With HSE06@PBE, we obtain for a sheet of BiSbSeTe2 in #6 (1-layer slab) a calculated Eg^dir of 1.443 eV.
Calculations on the Al2HfO6Pb (11-20) surface in #164 (film 5.2 angstroms in thickness) with HSE06 yield a calculated bandgap energy of 3.1 eV.
Calculations on ordered Sn0.6Si0.35Ge0.05 in #6 with r2SCAN yield a V/N of 29 A^3/atom.
With AM05, we obtain for the ordered Mg0.5Zn0.5Se (11-20) surface in #156 (film 6.1 angstroms in thickness) a conduction band minimum below the vacuum level of 3.3 eV.
Calculations on Br substituting for S (4-fold site) in LaMo6S8 in R-3 (1 in 16) with r2SCAN yield a substitution energy E_sub of 0.5 eV.
Calculations on the C3Mo2W (010) surface in #8 (film 8.7 angstroms in thickness) with PBEsol yield a surface energy σ of 3.9 J m-2.
With HSE06@PBE, we obtain for the (100) surface of PdF4 in I41md (6.6 Å film) a calculated bandgap energy of 1.3 eV.
Calculations on InGa5Al2As8 in Pm with PBE (remark: doubtful: it includes the strain energy of another functional's geometry) yield a ΔE_mix vs. Pm Ga3AlAs4 and Pm In3AlAs4 of 6.375 meV/atom.
With PBE, we obtain for a neutral native Cu interstitial in CuPSr in #194 (24-site supercell) an electronic DOS in a window of about ±0.4 eV centered on the Fermi energy of 0.228 states/eV per atom.
Calculations on SSb2Te2 in #160 with PBE+D3(BJ) yield a shear modulus (VRH average) of 25.28 GPa, an aggregate Young's modulus Y (VRH) of 63.04 GPa, an elastic stiffness c11 of 85.47 GPa and an elastic stiffness c12 of 26.43 GPa.
Calculations on WGeSi in P4/nmm with PBEsol (remark: without LO-TO splitting) yield a highest optical phonon frequency at Γ of 406 cm-1.
Calculations on the NiPd (10-10) surface in #166 (film 4.6 angstroms in thickness) with vdW-DF2 yield a magnetic moment of 0.5 μB/atom.
With SCAN, we obtain for Al3BiO6 in R3 a hole effective mass (harmonic mean over directions) of 1.703 m₀.
With WC, we obtain for substitutional Zr on the W site (site 3 of 4) in ordered W0.8Mo0.2N in #38 (doped with 12.5% zirconium) an electronic DOS in a window of about ±0.4 eV centered on the Fermi energy of 0.474 states/eV per atom.
With HSEsol, we obtain for As substituting for S (next to 3 Ga) in InGaS2 in P-3m1 (25% As) a calculated widest gap in the density of states around EF of 0.310 eV and a calculated E_LUMO − E_HOMO of 0.000 eV.
With PBE, we obtain for the (0001) surface of hcp Pd in P63/mmc (13.9 Å film) a surface energy σ of 1.2 J m-2. Experiment gives Pd (fcc, Fm-3m) a mean surface energy of 2.1 J/m².
With SCAN, we obtain for the AsClMg2 (11-20) surface in #160 (film 8.7 angstroms in thickness) (remark: doubtful: it includes the strain energy of another functional's geometry) a surface energy σ of 0.4 J m-2.
Calculations on MoO8V2 in #8 with LDA yield a calculated Eg^dir of 1.153 eV.
With WC, we obtain for a (111) film of CoSi2 (roughly 9 Å in thickness, outermost Si sites occupied by Ta) an electronic DOS in a window of about ±0.2 eV centered on the Fermi energy of 0.495 states/eV per atom.
With PBE+D3(BJ), we obtain for a neutral Sb interstitial in B3P2Sb in P3m1 (24-atom cell) a calculated widest gap in the density of states around EF of 0.221 eV and a calculated E_LUMO − E_HOMO of 0.000 eV.
With MACE-MPA-0 (machine-learned potential), we obtain for the (001) surface of OsO2 in P42/mnm (8.0 Å film) a surface energy σ of 2.0 J m-2.
With LDA, we obtain for the β-BFe (001) surface in #62 (film 5.9 angstroms in thickness) a calculated bandgap energy of 0.0 eV. In the lab, bulk BFe (Pnma) shows a band gap of 0 eV (a metal, no gap).
Calculations on the FePdSi2 (001) surface in #4 (film 9.3 angstroms in thickness) with PBE (remark: doubtful) yield an electron work function of 4.7 eV.
Calculations on substitutional In on the Zn site (site 5 of 6) in S5TeZn6 in #8 (sublattice concentration 1/12) with LDA (remark: doubtful: it includes the strain energy of another functional's geometry) yield a substitution energy E_sub of 1.4 eV.
With PBEsol, we obtain for La2LiO6Ta in #14 (remark: without LO-TO splitting) a highest optical phonon frequency at Γ of 726 cm-1.
With PBE, we obtain for the N3NbTa2 (10-10) surface in #189 (film 13.3 angstroms in thickness) a ⟨dNN⟩ of 2.180 Å, a film thickness (nucleus to nucleus) of 11.63 Å and a shortest interatomic distance d_min of 2.045 Å.
Calculations on Al2GaInO6 in #8 with PBE yield a formation energy from the elements of -2.2 eV atom⁻¹.
Calculations on a neutral O interstitial in Pb4S2Se3Sn in #12 (30-site supercell) with HSE06@PBE yield a calculated widest gap in the density of states around EF of 0.438 eV and a calculated E_LUMO − E_HOMO of 0.438 eV.
With PBEsol, we obtain for substitutional Ga on the Pt site (next to 3 S and 3 Se) in a sheet of Pt4S4Se3Te (doped with 8.33% gallium) a thickness between the outermost atoms of 2.785 Å, an average distance from the dopant site to its 6 nearest neighbors of 2.547 Å and a per-atom area change ΔA/A0 of -0.560 %.
With PBE, we obtain for substitutional Cl on the O site (next to 3 Ru) in IrO8Ru3 in #148 (sublattice concentration 1/16) an a of 7.066 Å, a c-axis lattice parameter of 8.431 Å, an average distance from the dopant site to its 3 nearest neighbors of 2.185 Å and a volumetric strain based on volume per atom of 4.251 %.
With PET-OMat-S (machine-learned potential), we obtain for the CrS2Ti (10-10) surface in #164 (film 8.8 angstroms in thickness) a surface energy σ of 0.6 J m-2.
With LDA, we obtain for a neutral O vacancy defect in O2Ti in #227 (24-atom supercell, O-rich conditions) (remark: doubtful: it includes the strain energy of another functional's geometry) an E_f of 6.7 eV.